First-principles data

1. cubic GaZnPdRh [No. 216]: r2SCAN meta-GGA colour CIELAB (L*) 75, colour CIELAB (a*) -5, colour CIELAB (b*) 8, colour CIELAB (C*) 9
2. triclinic CoCu2F8 [No. 2]: r²SCAN+U+rVV10 shifted to the HSE06 gap theoretical onset above band gap 0.00 eV, onset of direct absorption at 10 per μm 0.79 eV, direct absorption at 589 nm 0.43 per μm, efficiency of an ideal solar cell 0.5 μm thick by direct absorption 17.9 %
3. monoclinic Bi2Sn2Ba3 [No. 12]: r²SCAN+rVV10 mean Bader basin volume (Ba) 31.8 Å³, mean Bader basin volume (Sn) 39.9 Å³, mean Bader basin volume (Bi) 49.8 Å³
4. tetragonal GaCo4Ti5 [No. 123]: r2SCAN meta-GGA net moment 0.47 μB per atom